Calculated properties

At the PBEsol+SOC level, CuAuI2 (space group P-4m2) (remark: doubtful: it includes the strain energy of another functional's geometry) shows an energy relative to the composition-weighted average of CuI and AuI in their F-43m forms of 7.391 meV/atom.